Simulation summary

1. PbAsO2Cl (space group P212121, #19): DFT-r2SCAN bulk modulus 24 GPa
2. Sr23SiO24 (space group Pm, #6): DFT-r2SCAN bulk modulus 85 GPa
3. MnSiAs2O6 (space group P21/c, #14): r2SCAN+U bulk modulus 23 GPa
4. Ta3IrBa3RbCsO13 (space group Cmcm, #63): r2SCAN+rVV10 bulk modulus 121 GPa
5. Ta6Hf6CsGe3C6Cl6 (space group P-62m, #189): DFT-r2SCAN bulk modulus 67 GPa
6. WZnN2 (space group R3m, #160): DFT-r2SCAN bulk modulus 266 GPa
7. Ga3TlF12 (space group R-3m, #166): DFT-r2SCAN bulk modulus 54 GPa
8. AlNbTe2I5 (space group C2/m): r2SCAN+rVV10 bulk modulus 13 GPa
9. K7LaIrTa7O24 (space group P1): DFT-r2SCAN bulk modulus 201 GPa
10. Bi2Pt5Hf (space group I4/mmm, #139): DFT-r2SCAN bulk modulus 90 GPa
11. InMgAs (space group P21/m, #11): DFT-r2SCAN bulk modulus 39 GPa
12. VMnO4 (space group I41md, #109): r2SCAN+U bulk modulus 242 GPa
13. HgSe3 (space group C2): r2SCAN+rVV10 bulk modulus 24 GPa
14. Nb4Ge4Sb3Te (space group P4mm, #99): DFT-r2SCAN bulk modulus 126 GPa
15. Ni18Ge7Si2 (space group P-6m2): DFT-r2SCAN bulk modulus 175 GPa
16. Be4Te3Se (space group I-42m, #121): r2SCAN+rVV10 bulk modulus 65 GPa